Simulation summary

Calculations on the Xe–Bi pair (neutral atoms, isolated) (interaction energy as a fraction of the bare internuclear repulsion, lowest state identified) with scalar-relativistic r2SCAN (remark: not checked against measurements; lacks spin-orbit coupling, which matters here) yield a screening function at an interatomic distance of 3.25 Å of 1.92e-05, a screening function at an interatomic distance of 3.5 Å of 8.86e-06, a screening function at an interatomic distance of 3.75 Å of 3.51e-06 and a screening function at an interatomic distance of 4 Å of 8.78e-07.
With scalar-relativistic r2SCAN, we obtain for the Mo–Cs pair (neutral atoms, isolated) (interaction energy as a fraction of the bare internuclear repulsion, lowest state identified) (remark: not checked against measurements) a screening function at an interatomic distance of 2.4 Å of 8.4e-05, a screening function at an interatomic distance of 2.6 Å of 3.69e-05, a screening function at an interatomic distance of 2.8 Å of 4.53e-06 and a screening function at an interatomic distance of 3 Å of -1.96e-05.
Calculations on an isolated pair of neutral Co and Zr atoms (lowest electronic state found, the interaction energy over the bare nuclei's repulsion) with scalar-relativistic r2SCAN (remark: not checked against measurements; r2SCAN's free Co atom has a configuration that isn't the lowest in CCSD(T); r2SCAN's free Zr atom has a configuration that isn't the lowest in CCSD(T)) yield a screening function at an interatomic distance of 0.9 Å of 0.00959, a screening function at an interatomic distance of 1 Å of 0.00619, a screening function at an interatomic distance of 1.1 Å of 0.00395, a screening function at an interatomic distance of 1.2 Å of 0.00243, a screening function at an interatomic distance of 1.3 Å of 0.00140 and a screening function at an interatomic distance of 1.4 Å of 0.000707.
With scalar-relativistic r2SCAN, we obtain for the Al–S pair (neutral atoms, isolated) (interaction energy as a fraction of the bare internuclear repulsion, lowest state identified) (remark: not checked against measurements) a screening function at an interatomic distance of 0.4 Å of 0.136, a screening function at an interatomic distance of 0.45 Å of 0.116, a screening function at an interatomic distance of 0.5 Å of 0.0948, a screening function at an interatomic distance of 0.6 Å of 0.0642, a screening function at an interatomic distance of 0.7 Å of 0.0451 and a screening function at an interatomic distance of 0.8 Å of 0.0329.
Calculations on the Sc–Ir pair (neutral atoms, isolated) (interaction energy as a fraction of the bare internuclear repulsion, lowest state identified) with scalar-relativistic r2SCAN (remark: not checked against measurements; lacks spin-orbit coupling, which matters here) yield a screening function at an interatomic distance of 1 Å of 0.00572, a screening function at an interatomic distance of 1.1 Å of 0.00373, a screening function at an interatomic distance of 1.2 Å of 0.00235, a screening function at an interatomic distance of 1.3 Å of 0.00138, a screening function at an interatomic distance of 1.4 Å of 0.000712 and a screening function at an interatomic distance of 1.5 Å of 0.000256.
With scalar-relativistic r2SCAN, we obtain for the O–Cr pair (neutral atoms, isolated) (interaction energy as a fraction of the bare internuclear repulsion, lowest state identified) (remark: not checked against measurements) a screening function at an interatomic distance of 0.4 Å of 0.118, a screening function at an interatomic distance of 0.45 Å of 0.0963, a screening function at an interatomic distance of 0.5 Å of 0.0771, a screening function at an interatomic distance of 0.6 Å of 0.0478, a screening function at an interatomic distance of 0.7 Å of 0.0294 and a screening function at an interatomic distance of 0.8 Å of 0.0183.
With scalar-relativistic r2SCAN, we obtain for the Ar–Sc pair (neutral atoms, isolated) (interaction energy as a fraction of the bare internuclear repulsion, lowest state identified) (remark: not checked against measurements) a screening function at an interatomic distance of 0.5 Å of 0.0780, a screening function at an interatomic distance of 0.6 Å of 0.0568, a screening function at an interatomic distance of 0.7 Å of 0.0423, a screening function at an interatomic distance of 0.8 Å of 0.0303, a screening function at an interatomic distance of 0.9 Å of 0.0215 and a screening function at an interatomic distance of 1 Å of 0.0160.
With scalar-relativistic r2SCAN, we obtain for an isolated pair of neutral Cu and Rb atoms (lowest electronic state found, the interaction energy over the bare nuclei's repulsion) (remark: not checked against measurements) a screening function at an interatomic distance of 0.6 Å of 0.0376, a screening function at an interatomic distance of 0.7 Å of 0.0248, a screening function at an interatomic distance of 0.8 Å of 0.0160, a screening function at an interatomic distance of 0.9 Å of 0.0106, a screening function at an interatomic distance of 1 Å of 0.00723 and a screening function at an interatomic distance of 1.1 Å of 0.00501.
With scalar-relativistic r2SCAN, we obtain for the Mg–Au pair (neutral atoms, isolated) (interaction energy as a fraction of the bare internuclear repulsion, lowest state identified) (remark: not checked against measurements) a screening function at an interatomic distance of 0.25 Å of 0.164, a screening function at an interatomic distance of 0.3 Å of 0.126, a screening function at an interatomic distance of 0.35 Å of 0.0991, a screening function at an interatomic distance of 0.4 Å of 0.0792, a screening function at an interatomic distance of 0.45 Å of 0.0638 and a screening function at an interatomic distance of 0.5 Å of 0.0515.
Calculations on the Ga–Y pair (neutral atoms, isolated) (interaction energy as a fraction of the bare internuclear repulsion, lowest state identified) with scalar-relativistic r2SCAN (remark: not checked against measurements) yield a screening function at an interatomic distance of 0.3 Å of 0.134, a screening function at an interatomic distance of 0.35 Å of 0.105, a screening function at an interatomic distance of 0.4 Å of 0.0840, a screening function at an interatomic distance of 0.45 Å of 0.0673, a screening function at an interatomic distance of 0.5 Å of 0.0549 and a screening function at an interatomic distance of 0.6 Å of 0.0367.
With scalar-relativistic r2SCAN, we obtain for the Ar–La pair (neutral atoms, isolated) (interaction energy as a fraction of the bare internuclear repulsion, lowest state identified) (remark: not checked against measurements; r2SCAN's free La atom has a configuration that isn't the lowest in CCSD(T)) a screening function at an interatomic distance of 1 Å of 0.0121, a screening function at an interatomic distance of 1.1 Å of 0.00911, a screening function at an interatomic distance of 1.2 Å of 0.00685, a screening function at an interatomic distance of 1.3 Å of 0.00518, a screening function at an interatomic distance of 1.4 Å of 0.00393 and a screening function at an interatomic distance of 1.5 Å of 0.00300.
With scalar-relativistic r2SCAN, we obtain for the Y–Re pair (neutral atoms, isolated) (interaction energy as a fraction of the bare internuclear repulsion, lowest state identified) (remark: not checked against measurements; lacks spin-orbit coupling, which matters here) a screening function at an interatomic distance of 1.1 Å of 0.00354, a screening function at an interatomic distance of 1.2 Å of 0.00236, a screening function at an interatomic distance of 1.3 Å of 0.00155, a screening function at an interatomic distance of 1.4 Å of 0.000986, a screening function at an interatomic distance of 1.5 Å of 0.000598 and a screening function at an interatomic distance of 1.6 Å of 0.000340.
Calculations on the Cl–Ni pair (neutral atoms, isolated) (interaction energy as a fraction of the bare internuclear repulsion, lowest state identified) with scalar-relativistic r2SCAN (remark: not checked against measurements) yield a screening function at an interatomic distance of 0.2 Å of 0.263, a screening function at an interatomic distance of 0.25 Å of 0.206, a screening function at an interatomic distance of 0.3 Å of 0.160, a screening function at an interatomic distance of 0.35 Å of 0.125, a screening function at an interatomic distance of 0.4 Å of 0.0993 and a screening function at an interatomic distance of 0.45 Å of 0.0804.
With scalar-relativistic r2SCAN, we obtain for the K–Sb pair (neutral atoms, isolated) (interaction energy as a fraction of the bare internuclear repulsion, lowest state identified) (remark: not checked against measurements) a screening function at an interatomic distance of 0.25 Å of 0.180, a screening function at an interatomic distance of 0.3 Å of 0.143, a screening function at an interatomic distance of 0.35 Å of 0.112, a screening function at an interatomic distance of 0.4 Å of 0.0902, a screening function at an interatomic distance of 0.45 Å of 0.0738 and a screening function at an interatomic distance of 0.5 Å of 0.0614.
With scalar-relativistic r2SCAN, we obtain for the Rh–I pair (neutral atoms, isolated) (interaction energy as a fraction of the bare internuclear repulsion, lowest state identified) (remark: not checked against measurements) a screening function at an interatomic distance of 0.8 Å of 0.0154, a screening function at an interatomic distance of 0.9 Å of 0.0109, a screening function at an interatomic distance of 1 Å of 0.00782, a screening function at an interatomic distance of 1.1 Å of 0.00554, a screening function at an interatomic distance of 1.2 Å of 0.00388 and a screening function at an interatomic distance of 1.3 Å of 0.00269.
Calculations on the Ne–Co pair (neutral atoms, isolated) (interaction energy as a fraction of the bare internuclear repulsion, lowest state identified) with scalar-relativistic r2SCAN (remark: not checked against measurements) yield a screening function at an interatomic distance of 0.45 Å of 0.0845, a screening function at an interatomic distance of 0.5 Å of 0.0674 and a screening function at an interatomic distance of 0.6 Å of 0.0447.